First-principles data

With rev-vdW-DF2, we obtain for CrMo3O12 (Pm) an electron effective mass of 1.45 electron masses.
With WC, we obtain for tetragonal AlScLa2O6 (P4/mmm) an electron effective mass of 0.55 electron masses.
With PBE, we obtain for orthorhombic Ag3LiO2 (Ibam) (+1% biaxial strain in the (001) plane) an electron effective mass of 1.23 electron masses.
With PBEsol, we obtain for monoclinic ordered Cd0.5Zn0.5WO4 (P2) (+4.5% shear strain between [001] and [010]) (remark: doubtful) an electron effective mass of 1.87 electron masses.
With PBE, we obtain for ZnCdSn4O6 (Cm) (-0.75% biaxial strain in the (010) plane) an electron effective mass of 0.77 electron masses.
With revPBE, we obtain for perovskite SnBaO3 (-1% uniaxial strain along [001]) an electron effective mass of 0.13 electron masses. In the lab, SnBaO3 (cubic perovskite, Pm-3m) shows an electron mass of 0.19 m_e (film, 1.6e+19 carriers per cm³, n-type, at or below this carrier density).
Calculations on rhombohedral LuCs3Cl3Br3 (R3m) (at 1 GPa) with PBE yield an electron effective mass of 0.39 electron masses.
With PBEsol, we obtain for orthorhombic Zr2PbBaO6 (Pmm2) (+1.6% uniaxial strain along [001], other dimensions held) an electron effective mass of 0.68 electron masses.